scheelite-type sodium bismuth tungstate (space group #82) by r2SCAN -> largest principal value of the r2SCAN BTE lattice thermal conductivity tensor at room temperature 1.35 W m-1 K-1
Mg2MnCu3Sb2As (space group Imm2), double counting: fixed, bands: r2scan, kelvin: 600 by r2SCAN+DMFT at 600 K with a fixed double counting, paramagnetic, with an assumed rate for phonons (remark: sensitive to the assumed scattering) -> S (DMFT, 600 K) 69 μV/K
spinel cadmium aluminate, wavelength: 213, thickness: 1000, diameter: 30, bias: 2, gap: G0W0, bands: semilocal by a photodiode's simulation (drift-diffusion, with G0W0's gap and AMSET on r2SCAN's bands) -> photodetector bandwidth 30.70 GHz, photodiode quantum efficiency (QE) at 213 nm 100 %, η × f_3dB 30.69 GHz, photocurrent density at saturation 4740.5 A/cm²
m-hafnium oxide by HSE06 -> calculated energy band gap 5.69 eV; vs experiment: band gap 6.0 eV (monoclinic, approximate)
SnTi2O6 (space group #150) by r2SCAN -> net magnetization 0.00 Bohr magnetons per atom
Te3O7 (space group #15) by HSE06+D3 -> calculated energy band gap 1.46 eV
tetragonal zircon BiVO4 (space group I41/amd) by r2SCAN+U -> compression modulus 125 GPa; vs experiment: BiVO4 (C2/c): bulk modulus 150 GPa
Pd2Cu11Zn7 (space group I4/mmm), (116) surface by r2SCAN -> workfunction 4.62 eV
FeAsP (space group #31) by HSE06 -> calculated minimum direct energy gap 1.89 eV
SnMgAg2S4 (space group #121) by r2SCAN -> compression modulus 57 GPa
AlSb (space group F-43m) by HSE06 -> net magnetization 0.00 Bohr magnetons per atom
LiAg4 (space group I4/mmm) by phonons alone in r2SCAN, at 300 K -> electronic mean free path ℓ at room temperature 28.6 nm
AgHoS2 (space group #166) by r2SCAN+rVV10 -> density ρ 6.70 g/cm^3, energy above the convex hull of competing phases 28 meV/atom
ordered Y2Ge0.5Si1.5O7 (space group #6) by r2SCAN -> density ρ 4.26 g/cm^3, energy above the convex hull of competing phases 18 meV/atom, cohesive energy 6.69 eV per atom
BeNi2Si2 (space group #164) by r2SCAN -> G 107 GPa, elastic modulus (E) 270 GPa
nitrosonium hexafluorophosphate (space group #7) by r2SCAN+rVV10 -> volume per atom 11.5 A^3/atom
Sr3BN3 (space group #123) by r2SCAN -> formation enthalpy -1.11 eV per atom
GaBeAsTe (space group #160) by HSE06 -> Nv*K* (electrons, HSE06) 1, HSE06 electron effective mass along the lightest direction 0.10 m_0, HSE06 conduction-band effective mass in the heavy-mass direction 0.18 m_0, minimum same-k energy spacing from the lowest conduction band to the next near the conduction band minimum in HSE06 0.40 eV, assured electron complexity factor (HSE06) 1, assured m*_DOS,e (HSE06) 0.12 m_0
TlBaPbBiAsF5 (space group R3m) by rev-vdW-DF2 -> density ρ 6.78 g/cm^3, energy above the convex hull of competing phases 61 meV/atom
Ni3Te4 (space group #166) by r2SCAN+rVV10 -> formation enthalpy -0.19 eV per atom
Al2MgSiN4 (space group #31) by r2SCAN -> r2SCAN electronic dielectric constant 4.14
ZnCo8Fe4Mn3 (space group #221) by r2SCAN -> calculated energy band gap 0.00 eV
AgPd(10-11) slab (space group #194) by r2SCAN -> surface energy γ 1.32 J m⁻²
MgLi3B6C6 (space group #162), spin-orbit: if heavy by isotropic Eliashberg theory in r2SCAN -> isotropic Eliashberg Tc (r2SCAN, SOC-corrected where applicable) 35.6 K